- reaction of the OH⁻ ion with Si(GeH₃)F₂-H (a cluster model of SiGe) in water that breaks the Si-H bond, associative pathway, 3 additional explicit waters, etchant concentration 1 mol/L: LC-ωPBE-D3(BJ)/SMD//B3LYP-D4 (remark: this method missed its lab check) ΔGRC relative to isolated reactants (T = 25 °C) 35.7 kJ mol⁻¹, relative free energy ΔG of the adduct IM1 at 25 °C (separated reactants taken as zero) -54.8 kJ mol⁻¹, ΔG‡(TS2) with respect to the separated reactants for Si–H bond scission at 25 °C 24.8 kJ mol⁻¹, G_rel of intermediate 2 after bond scission and attachment of a new group to the center (25 °C, reference: separated reactants) 19.5 kJ mol⁻¹, free energy of the product complex with respect to the isolated reactants at 25 °C -136.5 kJ mol⁻¹
- oxidation of the Ge–Si bond in the SiGe cluster model GeF₃-SiH₃ by H₂O₂ in aqueous solution, stepwise oxidative pathway, 1 M etchant, 3 added explicit waters: ωB97M-V/SMD//B3LYP-D4 (remark: this method missed its lab check) ΔGRC relative to isolated reactants (T = 25 °C) 21.0 kJ mol⁻¹, ΔG of INT relative to isolated reactants at 25 °C (bond broken, vacated site empty) -54.8 kJ mol⁻¹, Gibbs energy of the second transition state relative to the separated reactants (Ge-O forms, O-O breaks and H transfer, 25 °C) 12.2 kJ/mol, free energy of the product complex with respect to the isolated reactants at 25 °C -446.6 kJ mol⁻¹
- Si–N bond-breaking reaction between HF and Si(NH₂)₂F-NHSiH₃ (silicon nitride in the cluster approximation) under aqueous conditions, associative pathway, 3 additional explicit waters, etchant concentration 1 mol/L: r2SCAN-D4/SMD//B3LYP-D4 (remark: this method missed its lab check) ΔGRC relative to isolated reactants (T = 25 °C) 11.2 kJ mol⁻¹, relative Gibbs energy of TS1 (Si-F formation, 25 °C, separated reactants taken as zero) 20.7 kJ mol⁻¹, relative free energy ΔG of the adduct IM1 at 25 °C (separated reactants taken as zero) -52.1 kJ mol⁻¹, relative free energy of TS2 at 25 °C (Si-O bond formation, separated reactants taken as zero) 1.3 kJ mol⁻¹, G(INT2, adduct) − G(separated reactants) at 25 °C -4.0 kJ mol⁻¹, free energy of the third transition state (3 hydrogen transfers) relative to the isolated reactants at 25 °C -10.1 kJ mol⁻¹
- aqueous cleavage of the Si-F bond of Si(OSiH3)3-F (a cluster model of fluorinated SiO2) by acid hydrolysis with H3O⁺, associative pathway, 3 additional explicit waters, etchant concentration 1 mol/L: r2SCAN-D4/SMD//B3LYP-D4 (remark: this method missed its lab check; probably too high, as the hydronium must stay beside the bond) ΔGRC relative to isolated reactants (T = 25 °C) 44.2 kJ mol⁻¹, relative Gibbs energy of TS1 (Si-O formation, 25 °C, separated reactants taken as zero) 77.3 kJ mol⁻¹, ΔG(separated reactants → intermediate adduct) at 25 °C 72.2 kJ mol⁻¹, ΔG(TS2, Si–F cleavage + 2 H transfers) vs. separated reactants at 25 °C 103.1 kJ mol⁻¹, free energy of the product complex with respect to the isolated reactants at 25 °C 61.5 kJ mol⁻¹
- aqueous-phase Ge–H scission of GeF₃-H by the HF₂⁻ ion, associative pathway, 3 additional explicit waters, etchant concentration 1 mol/L: LC-ωPBE-D3(BJ)/SMD//B3LYP-D4 (remark: this method missed its lab check) ΔGRC relative to isolated reactants (T = 25 °C) 36.5 kJ mol⁻¹, relative free energy ΔG of the adduct IM1 at 25 °C (separated reactants taken as zero) -14.0 kJ mol⁻¹, Gibbs energy change from the separated reactants to transition state 2 (formation of the Ge–F bond accompanied by hydrogen transfer) at 25 °C 0.0 kJ mol⁻¹, G(INT2, adduct) − G(separated reactants) at 25 °C -9.5 kJ mol⁻¹, Gibbs energy of the third transition state relative to the separated reactants (Ge-H breaks and H transfer, 25 °C) 46.5 kJ/mol, free energy of the product complex with respect to the isolated reactants at 25 °C -66.2 kJ mol⁻¹
- Ge-O bond breaking by H₂O₂(aq), without O-O scission, in SiGe modeled as a GeH₂(SiH₃)-OH cluster, associative pathway, 3 additional explicit waters, etchant concentration 1 mol/L: ωB97M-V/SMD//B3LYP-D4 (remark: this method missed its lab check) ΔGRC relative to isolated reactants (T = 25 °C) 21.2 kJ mol⁻¹, free energy of TS1 with respect to the isolated reactants at 25 °C (Ge–O formation with 2 H transfers) 91.6 kJ mol⁻¹, ΔG(separated reactants → intermediate adduct) at 25 °C 90.8 kJ mol⁻¹, ΔG(TS2, Ge–O cleavage + 2 H transfers) vs. separated reactants at 25 °C 93.6 kJ mol⁻¹, free energy of the product complex with respect to the isolated reactants at 25 °C 21.8 kJ mol⁻¹
- aqueous cleavage of the Si-N bond of Si(OSi(OH)3)(OH)2-NHSiH3 (a cluster model of nitride with silica on it) by HF with H3O⁺, extra explicit H2O: 3, etchant: 1 mol/L, preassociated, mechanism: associative: LC-ωPBE-D3(BJ)/SMD//B3LYP-D4 (remark: this method missed its lab check) ΔGRC relative to isolated reactants (T = 25 °C) 19.4 kJ mol⁻¹, relative Gibbs energy of TS1 (Si-F formation, 25 °C, separated reactants taken as zero) 33.5 kJ mol⁻¹, ΔG(separated reactants → intermediate adduct) at 25 °C -16.3 kJ mol⁻¹, ΔG‡(TS2) with respect to the separated reactants for Si–N bond scission at 25 °C 5.8 kJ mol⁻¹, free energy of the product complex with respect to the isolated reactants at 25 °C -63.3 kJ mol⁻¹
- Si–H oxidation reaction between SiHF₂-H and H₂O₂ in water, stepwise oxidative pathway, 1 M etchant, 3 added explicit waters: ωB97M-V/SMD//B3LYP-D4 (remark: this method missed its lab check) ΔGRC relative to isolated reactants (T = 25 °C) 22.4 kJ mol⁻¹, free energy of TS1 (Si–O formation with H transfer) relative to the isolated reactants at 25 °C 37.1 kJ mol⁻¹, ΔG(separated reactants → intermediate adduct) at 25 °C 30.9 kJ mol⁻¹, Gibbs energy of the second transition state relative to the separated reactants (Si-O forms, H-O forms, Si-H breaks, O-O breaks and H transfer, 25 °C) 84.7 kJ/mol, free energy of the product complex with respect to the isolated reactants at 25 °C -437.8 kJ mol⁻¹
- Si–O bond-breaking reaction SiF₃-OGe(OH)₃ + F⁻ in water (SiGe oxide cluster model), associative pathway, 3 additional explicit waters, etchant concentration 1 mol/L: PBE0-D3(BJ)/SMD//B3LYP-D4 (remark: this method missed its lab check) ΔGRC relative to isolated reactants (T = 25 °C) 9.5 kJ mol⁻¹, relative free energy ΔG of the adduct IM1 at 25 °C (separated reactants taken as zero) -36.7 kJ mol⁻¹, relative free energy of TS2 at 25 °C (Si-O bond formation, separated reactants taken as zero) -11.5 kJ mol⁻¹, G(INT2, adduct) − G(separated reactants) at 25 °C -18.3 kJ mol⁻¹, free energy of the third transition state (3 hydrogen transfers) relative to the isolated reactants at 25 °C 3.7 kJ mol⁻¹, Gibbs energy ΔG at 25 °C of the third intermediate (an adduct) referenced to infinitely separated reactants -3.8 kJ mol⁻¹
- the aqueous cleavage of the Si-O bond of Si(NH2)(OH)2-OSiH3 (a cluster model of silicon oxynitride) by HF, 3 further explicit waters, etchant at 1 mol/L, associative path: LC-ωPBE-D3(BJ)/SMD//B3LYP-D4 (remark: this method missed its lab check) ΔGRC relative to isolated reactants (T = 25 °C) 3.2 kJ mol⁻¹, relative Gibbs energy of TS1 (Si-F formation, 25 °C, separated reactants taken as zero) 12.6 kJ mol⁻¹, relative free energy ΔG of the adduct IM1 at 25 °C (separated reactants taken as zero) -41.9 kJ mol⁻¹, relative free energy of TS2 at 25 °C (Si-O bond formation, separated reactants taken as zero) 6.7 kJ mol⁻¹, G(INT2, adduct) − G(separated reactants) at 25 °C -2.2 kJ mol⁻¹, free energy of the third transition state (3 hydrogen transfers) relative to the isolated reactants at 25 °C 30.2 kJ mol⁻¹
- aqueous cleavage of the Si-Si bond of SiH(OH)-SiH2 in the ring SiH(OH)(SiH2)3 (a cluster model of amorphous silicon) by water, 3 additional explicit water molecules, pure water, direct pathway without an adduct: LC-ωPBE-D3(BJ)/SMD//B3LYP-D4 (remark: this method missed its lab check) ΔGRC relative to isolated reactants (T = 25 °C) 15.9 kJ mol⁻¹, free energy of the first transition state (Si–O bond formation, Si–Si bond breaking and hydrogen transfer) with respect to the isolated reactants at 25 °C 76.4 kJ mol⁻¹, intermediate free energy referenced to the free reactants (bond broken, entering group bonded to the centre, 25 °C) 33.5 kJ mol⁻¹, Gibbs energy ΔG at 25 °C of transition state 2 (2 hydrogen transfers) referenced to infinitely separated reactants 33.5 kJ mol⁻¹, free energy of the product complex with respect to the isolated reactants at 25 °C -122.9 kJ mol⁻¹
- the aqueous cleavage of the Si-C bond of SiF3-CH3 (a cluster model of a low-k organosilicate) by acid hydrolysis with H3O⁺, no further explicit waters, etchant at 1 mol/L, direct path with no adduct: DLPNO-CCSD(T)/CBS//B3LYP-D4 plus ωB97M-V/SMD solvation (remark: this method missed its lab check; with so few waters the separated reactants lie too high, so the etchant seems too reactive) ΔGRC relative to isolated reactants (T = 25 °C) 27.3 kJ mol⁻¹, Gibbs energy of the transition state relative to the separated reactants (Si-O forms, Si-C breaks and H transfer, 25 °C) 199.8 kJ/mol, free energy of the product complex with respect to the isolated reactants at 25 °C 41.2 kJ mol⁻¹
- Ge-Si bond oxidation by HO₂⁻(aq) (Ge(OSiH₃)₃-SiH₃ cluster, model for SiGe under native oxide), stepwise oxidative pathway, 1 M etchant, 3 added explicit waters: r2SCAN-D4/SMD//B3LYP-D4 (remark: this method missed its lab check) ΔGRC relative to isolated reactants (T = 25 °C) 19.6 kJ mol⁻¹, relative free energy ΔG of the adduct IM1 at 25 °C (separated reactants taken as zero) -16.3 kJ mol⁻¹, Gibbs energy of the second transition state relative to the separated reactants (Si-O forms and Ge-O breaks, 25 °C) 11.0 kJ/mol, Gibbs energy of the second intermediate relative to the separated reactants (with the bond whole, 25 °C) -4.6 kJ/mol, Gibbs energy of the third intermediate relative to the separated reactants (with the bond broken and nothing in its place, 25 °C) -66.1 kJ/mol, Gibbs energy of the fourth transition state relative to the separated reactants (Ge-O forms and O-O breaks, 25 °C) -55.1 kJ/mol
- aqueous-phase hydrolysis of the Ge-S linkage by H₃O⁺ in the GeH₂(OH)-SGeH₃ cluster representing GeS₂, 1 M etchant, +3 explicit H2O, direct reaction, no adduct formed: ωB97M-V/C-PCM//B3LYP-D4 (remark: this method missed its lab check; probably too high, as the hydronium must stay beside the bond) ΔGRC relative to isolated reactants (T = 25 °C) 33.7 kJ mol⁻¹, Gibbs free energy of the transition state (Ge–O formation, Ge–S cleavage, 2 H transfers) relative to the separated reactants at 25 °C 103.0 kJ mol⁻¹, free energy of the product complex with respect to the isolated reactants at 25 °C 62.1 kJ mol⁻¹
- Ge–N bond breaking by OH⁻(aq) in the Ge(OH)₃-NH₂ cluster model of an oxidized Ge nitride surface, associative pathway, 3 additional explicit waters, etchant concentration 1 mol/L: ωB97M-V/SMD//B3LYP-D4 (remark: this method missed its lab check) ΔGRC relative to isolated reactants (T = 25 °C) -0.6 kJ mol⁻¹, free energy of TS1 (Ge–O formation with H transfer) relative to the isolated reactants at 25 °C 27.9 kJ mol⁻¹, relative free energy ΔG of the adduct IM1 at 25 °C (separated reactants taken as zero) -7.9 kJ mol⁻¹, G_rel of the 2nd TS (H transfer, 25 °C, reference: reactants at infinite separation) 14.1 kJ mol⁻¹, G(INT2, adduct) − G(separated reactants) at 25 °C -2.1 kJ mol⁻¹, ΔG(TS3, H transfer) vs. separated reactants at 25 °C -1.0 kJ mol⁻¹
- aqueous reaction Ti(OH)₃-OSi(OH)₃ + H₃PO₄ (Ti–O cleavage, Ti silicate cluster model), 1 M etchant, 3 more waters treated explicitly, bond from the metal to the incoming group forms first: ωB97M-V/C-PCM//B3LYP-D4 (remark: this method missed its lab check; includes the metal's uptake of water; the metal may hold too few waters; forms with a further bridge, which can be much lower, were left out) ΔGRC relative to isolated reactants (T = 25 °C) 0.5 kJ mol⁻¹, relative Gibbs energy of TS1 (Ti-O formation, 25 °C, separated reactants taken as zero) -4.9 kJ mol⁻¹, Gibbs free energy of the first intermediate (bond intact, new non-water ligand on the metal) relative to the separated reactants at 25 °C -34.4 kJ mol⁻¹, G_rel of the 2nd TS (H transfer, 25 °C, reference: reactants at infinite separation) 10.6 kJ mol⁻¹, Gibbs free energy change at 25 °C from the separated reactants to the second intermediate, with the bond intact and a new non-water ligand on the metal center -5.5 kJ mol⁻¹, Gibbs free energy of TS3 (Ti-O bond cleavage) relative to the separated reactants at 25 °C 7.7 kJ mol⁻¹